Computed values

compound, functional, shortest bond from adsorbate C to surface Rh [Å], longest C-C bond length within the adsorbate [Å]
EtCp adsorbed on Rh(100), rev-vdW-DF2, 2.13, 1.54